DFT results

rhombohedral cesium silver manganese iodide (CsAgMn2I8) (R-3) by r²SCAN+U+rVV10 -> magnetisation 0.20 T, spin polarisation at Fermi level 100 %
trigonal cesium silver magnesium bromide (Cs3AgMg2Br9) (P-3m1) by r²SCAN+rVV10 -> magnetisation 0.025 T, spin polarisation at Fermi level -59 %
cubic intermetallic HfTiRuIr (F-43m) by DFT-r2SCAN -> magnetisation 0.092 T, spin polarisation at Fermi level 51 %
orthorhombic MgMnNiO9P2 (Pnma) by r²SCAN+U -> magnetisation 0.077 T